CdHgTe2 (I-42d, #122) (temperature: 600, bands: hse06, doping: 19) was studied in Boltzmann transport with scattering in proportion to the density of states (r²SCAN's bands fitted to HSE06's, with spin-orbit coupling), where its Seebeck coefficient at 600 K and an electron concentration of 10¹⁹ cm⁻³ (scattering rate proportional to the DOS) equals -21 μV/K and its Seebeck coefficient at 600 K and a hole concentration of 10¹⁹ cm⁻³ (scattering rate proportional to the DOS) equals 248 μV/K.
Within Boltzmann transport with scattering in proportion to the density of states (r²SCAN's bands fitted to HSE06's, with spin-orbit coupling), Zn2CaAs2 (P-3m1, #164) (temperature: 600, bands: hse06, doping: 19) is found to have a Seebeck coefficient at 600 K and an electron concentration of 10¹⁹ cm⁻³ (scattering rate proportional to the DOS) of -331 μV/K and a Seebeck coefficient at 600 K and a hole concentration of 10¹⁹ cm⁻³ (scattering rate proportional to the DOS) of 214 μV/K.
Within Boltzmann transport with scattering in proportion to the density of states (r²SCAN's bands fitted to HSE06's, with spin-orbit coupling), AuCu8Ag3O6 (C2/m, #12) (temperature: 600, bands: hse06, doping: 19) is found to have a Seebeck coefficient at 600 K and an electron concentration of 10¹⁹ cm⁻³ (scattering rate proportional to the DOS) of -383 μV/K and a Seebeck coefficient at 600 K and a hole concentration of 10¹⁹ cm⁻³ (scattering rate proportional to the DOS) of 308 μV/K.
Tl2CuZnScTe4 (R3m) (temperature: 600, doping: 19) was studied in scattering in proportion to the density of states in r²SCAN with spin-orbit coupling, where its Seebeck coefficient at 600 K and an electron concentration of 10¹⁹ cm⁻³ (scattering rate proportional to the DOS) equals 191 μV/K and its Seebeck coefficient at 600 K and a hole concentration of 10¹⁹ cm⁻³ (scattering rate proportional to the DOS) equals 166 μV/K.
Within Boltzmann transport with scattering in proportion to the density of states (r²SCAN's bands fitted to HSE06's, with spin-orbit coupling), Ir7SnCuBi4Te3Se8 (R3, #146) (temperature: 600, bands: hse06, doping: 19) is found to have a Seebeck coefficient at 600 K and an electron concentration of 10¹⁹ cm⁻³ (scattering rate proportional to the DOS) of -351 μV/K and a Seebeck coefficient at 600 K and a hole concentration of 10¹⁹ cm⁻³ (scattering rate proportional to the DOS) of 474 μV/K.
Within Boltzmann transport with scattering in proportion to the density of states (r²SCAN's bands fitted to HSE06's, with spin-orbit coupling), NaLiAg6Ni2Pd2O12 (R3) (temperature: 600, bands: hse06, doping: 19) is found to have a Seebeck coefficient at 600 K and an electron concentration of 10¹⁹ cm⁻³ (scattering rate proportional to the DOS) of -472 μV/K and a Seebeck coefficient at 600 K and a hole concentration of 10¹⁹ cm⁻³ (scattering rate proportional to the DOS) of 497 μV/K.
PdBr2 (Pnnm) (temperature: 600, bands: hse06, doping: 19) was studied in Boltzmann transport with scattering in proportion to the density of states (r²SCAN's bands fitted to HSE06's, with spin-orbit coupling), where its Seebeck coefficient at 600 K and an electron concentration of 10¹⁹ cm⁻³ (scattering rate proportional to the DOS) equals -623 μV/K and its Seebeck coefficient at 600 K and a hole concentration of 10¹⁹ cm⁻³ (scattering rate proportional to the DOS) equals 427 μV/K.
Within Boltzmann transport with scattering in proportion to the density of states (r²SCAN's bands fitted to HSE06's, with spin-orbit coupling), ZnAg2SiTe4 (Pmn21, #31) (temperature: 600, bands: hse06, doping: 19) is found to have a Seebeck coefficient at 600 K and an electron concentration of 10¹⁹ cm⁻³ (scattering rate proportional to the DOS) of -97 μV/K and a Seebeck coefficient at 600 K and a hole concentration of 10¹⁹ cm⁻³ (scattering rate proportional to the DOS) of 215 μV/K.